Computed values

GGA-PBEsol run on Li2MnTeO6 (100) surface (C2), 4.7 Å thick finished: γ_surf = 0.9 J/m^2
HSE06 hybrid DFT run on LaIrSb (10-10) surface (P-62m), 6.5 Å thick (remark: doubtful: it includes the strain energy of another functional's geometry) finished: γ_surf = 0.9 J/m^2
HSE06 hybrid DFT run on IrCo (Pnma), (010) surface, 8.4 Å film (remark: doubtful: it includes the strain energy of another functional's geometry) finished: γ_surf = 1.6 J/m^2
PET-OMAD-S (machine-learned potential) run on NbRu5Si4 (101) surface (P4/mmm), 8.6 Å thick finished: γ_surf = 2.8 J/m^2
PET-OMat-S (machine-learned potential) run on α-Np (001) surface, 3.5 Å thick finished: γ_surf = 2.0 J/m^2
MS2 run on Li2BaAs2 (I4/mmm), (100) surface, 13.5 Å film (remark: doubtful: it includes the strain energy of another functional's geometry) finished: γ_surf = 0.9 J/m^2
SevenNet-0 (machine-learned potential) run on Ni7In3 (010) surface (C2/m), 5.7 Å thick finished: γ_surf = 1.3 J/m^2
r2SCAN meta-GGA run on W3Mo2 (R-3m), (0001) surface, 13.6 Å film finished: γ_surf = 3.7 J/m^2
PBEsol+D3 run on RbSnCl3 (100) surface (P21/m), 22.0 Å thick (remark: doubtful: it includes the strain energy of another functional's geometry) finished: γ_surf = 0.3 J/m^2
PET-OMat-S (machine-learned potential) run on AsTe2 (11-20) surface (P-3m1), 14.5 Å thick finished: γ_surf = 0.2 J/m^2
PET-OMat-S (machine-learned potential) run on Hf4IrAs (P4/mcc), (101) surface, 8.4 Å film finished: γ_surf = 1.6 J/m^2
r2SCAN meta-GGA run on Nb3WCN3 (11-20) surface (P3m1), 7.3 Å thick finished: γ_surf = 3.3 J/m^2